LAK with a full core hole on r2SCAN geometries run on amorphous In-Ga-Zn-O (In:Ga:Zn = 3:2:1), mean spectrum of 8 random O atoms, quenched sample no. 3, free of defects, convolved with a 1 eV broadening function, energies calibrated on the observed peak of ZnO (remark: not checked against measurements; a learned potential made the glass) finished: peak cross-section of the O K-edge absorption (1st of 2 peaks) = 0.91 Mb, peak cross-section of the O K-edge absorption (2nd of 2 peaks) = 0.75 Mb
r2SCAN+rVV10 run on Ti_4/α-cristobalite SiO₂(101) with 4.9 single Si–OH groups per nm² (remark: this method missed its lab check; reactions weren't searched for, so a lower one may exist) finished: energy of a form that breaks surface bonds, relative to the lowest intact form = -8.55 eV